compound & space group & theory & result \\
\hline
cubic intermetallic PaUTc2 & Fm-3m & DFT-r2SCAN & theoretical density 13.91 g/cm3; ΔE vs. competing phases 157 meV per atom; crystal binding energy relative to isolated atoms 6.15 eV/atom; N(EF) 1.17 per eV per atom \\
orthorhombic LaCN2F & Cmcm & r²SCAN+rVV10 & V/N 13.1 Å3/atom \\
tetragonal rubidium indium sulfide RbInS2 & I4/mcm & DFT-HSE06 & calculated smallest direct gap 3.28 eV \\
orthorhombic radium strontium hafnium oxide RaSrHf2O6 & Pmma & DFT-r2SCAN & theoretical density 8.82 g/cm3; ΔE vs. competing phases 17 meV per atom; crystal binding energy relative to isolated atoms 6.90 eV/atom \\
ThZnGa2 & Cmcm & DFT-r2SCAN & theoretical density 9.04 g/cm3; ΔE vs. competing phases -3 meV per atom; crystal binding energy relative to isolated atoms 3.85 eV/atom; N(EF) 0.26 per eV per atom \\
monoclinic sodium cadmium oxide Na2CdO2 & P2_1/c & DFT-r2SCAN & V/N 14.3 Å3/atom \\
trigonal SnBiBaTlTe5 & P3m1 & r²SCAN+rVV10 & total magnetic moment per atom 0.00 μB/atom \\
CuGa & Pm-3m & r²SCAN+rVV10 & formation energy per atom 0.04 eV/atom \\
monoclinic niobium vanadium sulfide Nb2VS4 & Cc & r²SCAN+rVV10 & max. atomic moment 2.20 Bohr magnetons; μ_0M_s 0.00 T; ferromagnetic stabilization energy relative to the lowest competing magnetic order -89.5 meV per magnetic atom \\
triclinic PtS2Br6 & P-1 & r²SCAN+rVV10 & lattice energy (E_latt) 243.8 kJ mol⁻¹ \\
monoclinic CrSrTeO6 & C2 & r²SCAN+U+rVV10 & theoretical density 4.99 g/cm3; ΔE vs. competing phases 16 meV per atom \\
rhombohedral strontium nickel oxide Sr2Ni3O8 & R-3m & r²SCAN+rVV10 & V/N 12.1 Å3/atom \\